First-principles data

Compound; System; Method; Remark; Result
O vacancy in the vicinity of the a-SiO2/a-Al2O3 interface; 6.1 Å into the amorphous SiO2 from interface 1, total charge 0, reaction: among the atoms of Si-Si + H2, a step that breaks H-H and forms Si-H and Si-H; r2SCAN+rVV10 + transition-state theory with a kT/h prefactor; "one path at one site in one model; a more direct path may be much lower; may include a change elsewhere in the stack; not checked against measurements"; "base-10 logarithm of the zero-point-corrected forward rate in s⁻¹ at 125 °C -0.6; base-10 logarithm of the zero-point-corrected forward rate in s⁻¹ at 400 °C 5.2; log10 of the reverse-reaction rate per second with zero-point vibrational energy correction, 125 °C -35.5; log10 of the reverse-reaction rate per second with zero-point vibrational energy correction, 400 °C -15.5"
the gas-phase dissociation Mo(CO)2(CNMe)⁺ → Mo(CO)2 + CNMe⁺; CNMe: methyl isocyanide; ωB97M-V//ωB97X-D3(BJ); "not checked against measurements; unsure, as CCSD(T) disagrees; a ground state's spin is unsure"; D(0 K) 7.16 eV
the gas-phase dissociative electron attachment e⁻ + PtMe → Pt⁻ + CH3; -; PBE0-D3(BJ)//ωB97X-D3(BJ); not checked against measurements; thermochemical threshold Eth(0 K) 1.07 eV
O–Si bond scission of SiO* to O* + Si* over Rh(211); -; r2SCAN+rVV10//rev-vdW-DF2; "the same calculation in rev-vdW-DF2 missed its lab check; the slab's lower magnetic state isn't used"; "forward activation barrier from the adsorbed reactant 1.58 eV; TS energy vs. gas-phase reactant -3.03 eV"